Computed values

At the DFT (PBE) level, the (010) TiSi surface in Cmmm, No. 65 (4.1 Å thick film) shows a mean density of states in a window of roughly ±0.2 eV centred on EF of 0.495 states/eV per atom. According to DFT (PBE), the (11-20) TaNb₂HfC₃ surface in R3m, No. 160 (4.8 Å thick film) has a mean density of states in a window of roughly ±0.2 eV centred on EF of 0.730 states/eV per atom. According to DFT (PBEsol), Pt₂Al₃ in P-3m1, No. 164 has a mean density of states in a window of roughly ±0.2 eV centred on EF of 0.174 states/eV per atom. At the PBE+D3(BJ) level, the (010) Sb₂Te₃ surface in Immm, No. 71 (12.5 Å thick film) (remark: doubtful) shows a mean density of states in a window of roughly ±0.2 eV centred on EF of 0.564 states/eV per atom.